Computed values

formula; symmetry; case; functional; result
tetragonal Sr2Pd3AuGa4; P-4m2; substitutional indium impurity at the gallium site (site 1 of 3), 1 in 16; r2SCAN+rVV10; density of states within about 0.4 eV of the Fermi level 0.471 states/eV per atom
trigonal La2YO3; P-3m1; neutral missing lanthanum atom, 24-atom cell, from the pure elements; PBEsol; formation energy 1.66 eV